{"compound": "ordered ScNbSn0.75Ge0.25", "space_group": "No. 107", "method": "rev-vdW-DF2", "density of states N(E) averaged over approximately EF ± 0.4 eV [states/eV per atom]": 0.809}